{"formula": "dinickel silicide (Ni2Si)", "sg": "Pnma", "case": "interstitial Br diffusion, Br kicks out a host Si in its rest configuration, highest-energy saddle point for 3D diffusion, 7×Ni and 2×Si around Br, displaced host Si and Ni", "xc": "r²SCAN", "minimum Br-Ni distance [angstrom]": 2.23, "minimum Br-Si distance [angstrom]": 2.46, "off-center displacement of Br from the vacancy at the nearest ideal Si site [angstrom]": 0.57, "distance from Br to the nearest Ni vacancy [angstrom]": 2.8}